Calculated properties

r2SCAN+U gives Ca2CoWO6(001) surface [P2_1/c] (outermost layer 2 O, subsurface CoW and, on the other side, outermost layer Ca2O2, subsurface 2 O) an averaged surface energy E_surf of 1.33 J m-2, an offset of occupied surface levels above the VB edge of 0.34 eV and an average tensile surface stress (τ11 + τ22)/2 of 1.0 N/m.